DFT results

With HSE06, we obtain for interstitial O in amorphous InGaZnO4 (at a site where it rests at charge 0 as a peroxide ion, with O bonded to Ga at 1.94 Å, In at 2.21 Å, and O bonded to In at 2.10 Å, Zn at 2.17 Å) (remark: a learned potential made the glass; not checked against measurements, and a related check on crystals missed; the RPA puts such levels lower in energy; one site in one model) a transition level ε(2-/0) measured down from the CBM of 1.25 eV.